{"compound": "orthorhombic manganese iron germanide (MnFe6Ge)", "space_group": "Cmmm, #65", "method": "r2SCAN", "mean atomic volume [Å³/atom]": 12.0}